DFT results

NiPdAuZn (Pmmm); WC (remark: doubtful: it includes the strain energy of another functional's geometry); ΔH_mix relative to Ni2AuZn (P4/mmm) and Pd2AuZn (P4/mmm) 8.321 meV/atom